Simulation summary

dissociation of SiClI3* into SiClI2* and I* on Si-terminated hexagonal MoSi2(10-11) | harmonic transition-state theory on optB88-vdW//rev-vdW-DF2 (remark: the same calculation in rev-vdW-DF2 missed its lab check on barriers; the saddle has no imaginary mode on a rigid slab) | log10(k_1/s⁻¹), forward step, T = 200 °C 9.4 | log10(k_1/s⁻¹), forward step, T = 300 °C 10.0 | log10(k_1/s⁻¹), forward step, T = 400 °C 10.4 | log10 of the reactive sticking coefficient at 300 °C -0.6
bixbyite In2O3 (space group Ia-3), vacancy of In, on the In site with 6 O neighbours at a mean 2.19 Å, net spin 3 μB at charge +2 and 2 μB at charge +1 | HISS + one-dimensional multiphonon theory with HSE06 coupling (remark: the same atoms are lower as another defect; the spin is unsure; from an extrapolated curve; other routes probably dominate; such values missed their lab check badly, and real capture can be far faster) | direct MPE electron capture cross section at 300 K (initial charge +2) 4.1e-18 cm²
gas-phase dissociative ionization e⁻ + FeCp(CO) → FeCp + CO⁺ + 2 e⁻ | PBE0-D3(BJ)//ωB97X-D3(BJ) (remark: not checked against measurements; a ground state's spin is unsure) | 0 K thermochemical limit for the reaction 15.79 eV
bare C54-TiSi2(001) slab, butanethiol adsorbed, supercell area 1.57 nm², p_gas = 10 Pa | transition-state theory on optB88-vdW//r2SCAN+rVV10 (remark: not checked against measurements; the slab has a lower form) | base-10 logarithm of the equilibrium fractional coverage of the intact adsorbate at 250 °C, without reactions -0.7
LaScO3 in its perovskite form, (001) layer biaxially strained by -2%, P21/m space group | r2SCAN+rVV10 (remark: not checked against measurements) | O character of the VBM 0.96 | Sc-projected weight of the conduction band edge 0.58 | La-projected weight of the conduction band edge 0.37
gas-phase dissociative ionization e⁻ + Nb(NtBu)H → NbH⁺ + NtBu + 2 e⁻ | PBE0-D3(BJ)//ωB97X-D3(BJ) (remark: not checked against measurements) | 0 K thermochemical limit for the reaction 12.37 eV
amorphous oxide with a metal composition of In:Ga:Zn = 1:3:6, O atom (neighbours Ga at 1.79 Å (which has 4 O), Zn at 1.89 Å (4 O), Zn at 1.92 Å (3 O); 2.54 Å from the defect) at interstitial H (charge -1; as H on metal; nearest metals Zn at 1.7 Å, Zn at 1.7 Å, Ga at 2.6 Å, Zn at 2.7 Å and Ga at 3.0 Å) | HSE06 on r2SCAN geometries (remark: such values missed their lab check; a learned potential made the glass; usually not the lowest form at this charge) | C_Q(¹⁷O) 3.97 MHz | quadrupolar asymmetry 0.69
wurtzite AlN containing 16.7 at.% scandium relative to total cations, film orientation (0001), biaxial strain +2%, one Al40Sc8N48 SQS, switching path: uniform, via layered hexagonal | PBEsol (remark: the same calculation in r2SCAN+rVV10 missed its lab check; real films switch at far lower fields) | intrinsic coercive field from the maximum slope of the switching path, forward 18.0 MV/cm | intrinsic coercive field for backward switching, from the steepest slope of the energy path 18.0 MV/cm
bare TiN(100), tricarbonyl(2,3-dimethylbutadiene)ruthenium adsorbed on a full inhibitor layer of acetic acid (bound by AcOH → C2H3O2* + ½ H2; 5.6 per nm²), less one molecule per cell,, 1.78 nm² cell | rev-vdW-DF2//r2SCAN+rVV10 (remark: not checked against measurements) | adsorption energy of the intact molecule, negative when bound -0.99 eV
monoclinic ZrO2 (space group P21/c), Cl on O's site, charge -1, on the O site with 3 Zr at 2.05 to 2.16 Å | r2SCAN (remark: such values missed their lab check) | initial-state O 1s core-level binding energy shift relative to the pristine crystal for an atom 2.6 Å from the defect center -0.26 eV | O 1s binding energy shift from the defect-free crystal in the initial-state approximation, for one atom 2.7 Å from the defect centre (lower value of 2 site types at this distance) -0.23 eV | O 1s BE shift vs. defect-free bulk in the initial-state approximation (single atom 2.7 Å from the defect centre, higher-valued of 2 environments at this distance) 0.00 eV | O 1s binding energy shift from the defect-free crystal in the initial-state approximation, for one atom 2.8 Å from the defect centre (lower value of 2 site types at this distance) -0.10 eV | O 1s BE shift vs. defect-free bulk in the initial-state approximation (single atom 2.8 Å from the defect centre, higher-valued of 2 environments at this distance) 0.03 eV | initial-state O 1s core-level binding energy shift relative to the pristine crystal for an atom 2.9 Å from the defect center -0.23 eV
first transition state in the aqueous cleavage of the Si-N bond of Si(NH2)3-N(SiH3)2 (a cluster model of silicon nitride) by H3PO4 with H3O⁺, 3 further explicit waters, etchant at 1 mol/L, its parts already together, associative path; at this point: Si-O forms | ωB97M-V/SMD//B3LYP-D4 | WBI of the Si–N bond to the leaving group 0.86 | charge of the central Si in Knizia's intrinsic atomic orbital scheme 1.76 e | IAO atomic charge on the departing N atom -1.32 e | forming-bond Si–O Wiberg index 0.06
gaseous CoF2(OH), name: difluoro(hydroxo)cobalt | binary-encounter-Bethe (BEB) theory on Hartree-Fock orbitals with an ωB97M-V threshold (remark: not checked against measurements; Hartree-Fock's electronic state may differ from DFT's) | electron-impact ionization rate constant (Maxwellian EEDF, T_e = 2 eV) 2.1e-17 m³/s | electron-impact ionization rate constant (Maxwellian EEDF, T_e = 3 eV) 3e-16 m³/s | electron-impact ionization rate constant (Maxwellian EEDF, T_e = 5 eV) 3.2e-15 m³/s | electron-impact ionization rate constant (Maxwellian EEDF, T_e = 10 eV) 2.5e-14 m³/s
α-cristobalite SiO2(101) with 4.9 single silanols per nm², etch step (*O)2SiF2 + CH3F(g) → (*O)SiF3 + *OCH3 (CH3F breaking the Si-O back bond; once the site has reacted with 1 HF), 1.63 nm² cell | transition-state theory on HSE06-D3(BJ)//r2SCAN+rVV10 with a CCSD(T) cluster correction (remark: r2SCAN+rVV10 missed its lab check on barriers) | log10(r/s⁻¹) for barrier crossing per vacant site from the gas at 1 Torr and 25 °C -39.8 | log10(r/s⁻¹) for barrier crossing per vacant site from the gas at 1 Torr and 250 °C -21.9 | log10(r/s⁻¹) for barrier crossing per vacant site from the gas at 1 Torr and 600 °C -12.2 | log10 of the forward rate constant (s⁻¹) at 25 °C, starting from the adsorbed reactant -36.3 | log10 of the forward rate constant (s⁻¹) at 250 °C, starting from the adsorbed reactant -15.8 | log10 of the forward rate constant (s⁻¹) at 600 °C, starting from the adsorbed reactant -4.9
intermediate in the aqueous oxidation of the Ge-Ge bond of Ge(OH)3-GeH3 (a cluster model of germanium) by H2O2, 3 further explicit waters, etchant at 1 mol/L, multistep oxidation; at this point: adduct | ωB97M-V/SMD//B3LYP-D4 | Wiberg bond index of the Ge–Ge bond to the leaving group 0.89 | charge of the central Ge in Knizia's intrinsic atomic orbital scheme 1.33 e | IAO atomic charge on the departing Ge atom 0.24 e
amorphous oxide of Ga and Zn in the atomic ratio 1:2, O atom (bonded to 2 Ga and 1 Zn; 3.61 Å from the defect) at an O vacancy (charge +2; the missing O was bonded to 4 Zn; nearest metals Zn at 2.2 Å, Zn at 2.6 Å, Zn at 3.0 Å, Ga at 3.1 Å and Zn at 3.2 Å) | LAK on r2SCAN geometries (remark: such values missed their lab check; a learned potential made the glass) | C_Q(¹⁷O) 5.31 MHz
gaseous Ir(NMe2)⁺, doublet, cation of: (dimethylamido)iridium | B2GP-PLYP-D3(BJ)//ωB97X-D3(BJ) (remark: a ground state's spin is unsure) | ΔE_elec (quartet − doublet) 0.35 eV
F⁻ binding to [TiF3(H2O)3]⁺ in water (giving [TiF4(H2O)2] + H2O) | PBE0-D3(BJ)/SMD//B3LYP-D4 with 12 explicit outer waters (remark: the same calculation in ωB97M-V/SMD missed its lab check; the method's mean absolute error on like measurements is 2.2 log units) | log10 of the association constant at 25 °C 6.4
O_i in amorphous InGaZnO4, site whose relaxed q = 0 state is a peroxy group, bonds in Å: first O to Zn 1.95 and 2.06, second O to Ga 1.90 and In 2.32 | r2SCAN (remark: a learned potential made the glass; not checked against measurements, and a related check on crystals missed; one site in one model) | (2-/0) charge transition level above the VBM 0.74 eV
vacancy-compensated Al-doped Pca2₁ HfO2, Al on 6.25% of cation sites and vacancies on 1.56% of O sites, (111) layer under equibiaxial strain of +1%, one Hf30Al2O63 special quasi-random cell, domain-wall-free polarization reversal through the tetragonal phase | r2SCAN (remark: not checked against measurements; the tetragonal structure is distorted) | transition-state energy for polarization switching, relative to the initial polar state 55.4 meV per formula unit | energy of the switched state relative to the initial state, with the dopant sites unchanged 38.5 meV per formula unit | spontaneous polarisation along c, taken as half the switched charge 39.2 μC/cm²
CrB-type HfPt, r2SCAN-optimized geometry with lattice parameters a < c < b | LAK + Boltzmann transport with a constant relaxation time (remark: the same calculation in r2SCAN missed its lab check on Hall coefficients for a constant mean free path; the lattice has imaginary phonons at 295 K in one or more functionals) | weak-field ordinary Hall coefficient at 295 K with the magnetic field along the a axis -6.44 ×10⁻¹⁰ m³/C | low-field ordinary Hall constant at 295 K for a field applied along the b direction (positive if hole-like) -1.92 ×10⁻¹⁰ m³/C | low-field ordinary Hall coeff. (295 K, B ∥ c, n-type negative) -3.14 ×10⁻¹⁰ m³/C | orientation-averaged normal Hall coefficient at 295 K (low field, negative for n-type conduction) -3.83 ×10⁻¹⁰ m³/C
Pt(MeCp) adsorbed on Pt(111) | optB88-vdW//rev-vdW-DF2 (remark: the same calculation in rev-vdW-DF2 missed its lab check) | energy of formation from Pt(s), CH4(g) and H2(g) 5.32 eV
a-Al2O3 (7.2 OH/nm²), reaction Ru(cymene)(chd) → Ru(cymene)* + chd (Ru(cymene)(chd) = (1,3-cyclohexadiene)(p-cymene)ruthenium), supercell area 1.11 nm², p_gas = 10 Pa | transition-state theory on ωB97M-V//r2SCAN+rVV10 (remark: r2SCAN+rVV10 missed its lab check on sticking probabilities; a lower path may exist; crowded by its periodic images; includes a surface proton's move; one patch of a glass that a learned potential made; other bonds change too; the adsorbed product is no minimum; the products lie above the transition state; the saddle may be that of another motion; the slab has a lower form; with estimated vibrations) | log10 of the net rate per site in s⁻¹ at 150 °C, ignoring competing reactions -30.2 | log10 of the net rate per site in s⁻¹ at 250 °C, ignoring competing reactions -23.6 | log10 of the net rate per site in s⁻¹ at 350 °C, ignoring competing reactions -19.9 | log10 of the net rate per site in s⁻¹ at 450 °C, ignoring competing reactions -17.1
beta-Ga2O3 (space group C2/m), N on O's site next to a vacancy of O, in its lowest form at each charge | HSE06 (remark: the supercell may bias an open shell's anisotropy; its two charges lie on unlike sites or axes; not checked against measurements) | ε(+2/+1) − E_VBM at ΔV/V = -1.5% (hydrostatic) 1.444 eV | ε(+2/+1) − E_VBM at ΔV/V = +1.5% (hydrostatic) 1.434 eV | ε(+2/+1) − E_VBM at -2% biaxial (001) strain 1.394 eV | ε(+2/+1) − E_VBM at +2% biaxial (001) strain 1.413 eV | defect level E(+2/+1) − E_v, uniaxially stressed along [100] to -1% strain 1.434 eV | defect level E(+2/+1) − E_v, uniaxially stressed along [100] to +1% strain 1.442 eV
*AlI2 → *AlI + *I on the Al/Ni-terminated NiAl(110) facet | rev-vdW-DF2 | Al-I bond length in the transition state (breaking bond) 2.90 Å | TS imaginary mode frequency with a frozen slab (absolute value) 18 cm^-1 | net atomic Bader charges summed over the adsorbate in the transition state 0.29 e | ZPE correction to the forward barrier -0.01 eV